First-principles data

HSE06 ΔSCF on r²SCAN+rVV10 geometries run on hydroxylated α-Al2O3(1-102), with 4.1 terminal OH and 4.1 bridging OH per nm², Al atom (in C2H6Al; bonded to 2 C, and to 2 O of the surface) of reacted AlMe3 (split into C2H6Al (on Al and O) and CH3 (on Al)), coverage 0.82 per nm² (remark: its lab check passed, but had no case like this; its calibration, in a metal, may not carry over; other products may be lower) finished: core-level Al 2p3/2 binding energy (from the vacuum level of the adsorbate-free surface, calibrated to one measured line) = 79.04 eV
r²SCAN ΔSCF on r²SCAN+rVV10 geometries run on OH-terminated amorphous InGaZnO4 (6.9 OH nm⁻²), Al atom (in C2H6AlO; bonded to O and C, and to 2 O of the surface) of the adsorbed product of the step O-AlEt2* + H2O → O-AlEt(OH)* + C2H6 (earlier: AlEt3 monomer binds at O-H and loses Et as C2H6), coverage 0.86 per nm² (remark: its lab check passed, but had no case like this; one small patch, and a learned potential made the glass; the surface is metastable, as it has a lower form; its calibration, in a metal, may not carry over; the product may have lower forms) finished: core-level Al 2p3/2 binding energy (from the vacuum level of the adsorbate-free surface, calibrated to one measured line) = 77.81 eV
HSE06 ΔSCF on r²SCAN+rVV10 geometries run on fluorinated ZnO(10-10) surface of wurtzite, 11.9 F per nm², Al atom (in AlCl2; bonded to 2 Cl, and to F and O of the surface) of reacted AlCl3 (split into AlCl2 (on F and O) and Cl (on Zn)), coverage 0.75 per nm² (remark: its lab check passed, but had no case like this; the surface is metastable, as it has a lower form; its calibration, in a metal, may not carry over; other products may be lower) finished: core-level Al 2p3/2 binding energy (from the vacuum level of the adsorbate-free surface, calibrated to one measured line) = 81.35 eV
PBEsol ΔSCF on r²SCAN+rVV10 geometries run on bare Al(111), surface Al atom (bonded to 8 Al, and to W of the adsorbate; 0.2 Å below the adsorbate-free surface's top heavy atom) beside the adsorbed product of the step WF6 → WF5* + F*, coverage 0.91 per nm² (remark: its lab check passed, but had no case like this; the product may have lower forms) finished: core-level Al 2p3/2 binding energy (from the Fermi level, calibrated to one measured line) = 72.24 eV, core-level Al 2p3/2 binding-energy shift (relative to the substrate's own line) = -0.40 eV
PBEsol ΔSCF on r²SCAN+rVV10 geometries run on α-cristobalite SiO2(101) surface with 4.9 OCH3 groups per nm², Al atom (in AlCl2; bonded to 2 Cl, and to 2 O of the surface) of reacted AlCl3 (split into AlCl2 (on O) and CH3Cl (with CH3 from the slab, with no bond to the surface)), coverage 0.61 per nm² (remark: its lab check passed, but had no case like this; its calibration, in a metal, may not carry over; other products may be lower) finished: core-level Al 2p3/2 binding energy (from the vacuum level of the adsorbate-free surface, calibrated to one measured line) = 79.57 eV